Simulation summary

Compound	Space group	System	Theory	Remark	Result
Bi$_{2}$O$_{6}$S	C2/c, no. 15	interstitial lithium atom, at the defect's most favorable μ limit	r²SCAN with HSE06 band edges	further charges may be stable	E$_{form}$ at the VBM (q = +1) -0.81 eV
LiHSO$_{4}$ (lithium hydrogen sulfate)	P2$_{1}$/c, no. 14	(010) face, LiO-terminated, with O beneath	r²SCAN+rVV10	-	filled surface-state position with respect to the VB maximum 0.21 eV; depth of empty surface states below the conduction band minimum 0.15 eV; isotropic part of the surface stress tensor (positive for tension) 0.4 N/m
chalcopyrite silver aluminium sulfide	-	-	DFT-r2SCAN	-	ΔE$_{f}$ -0.91 eV per atom
GdO$_{6}$SbSr$_{2}$(10-1) surface	P2$_{1}$/c, no. 14	O-terminated, with O and O beneath, from the bulk band edges	DFT-r2SCAN	-	conduction band minimum below the vacuum level 1.50 eV